| Compound | System | Theory | Remark | ΔBE(Co 2p3/2) vs. the substrate peak [eV] |
|---|---|---|---|---|
| bare Co(0001) | surface Co atom (bonded to H and 9 Co; level with the adsorbate-free surface's top heavy atom; one of 2 alike) beside reacted SiHMe3 (split into C3H9Si (on Co) and H (on Co)), coverage 1.19 per nm² | PBEsol ΔSCF on r2SCAN+rVV10 geometries | its lab check passed, but had no case like this; other products may be lower; about the mean of a spin-split line | -0.17 |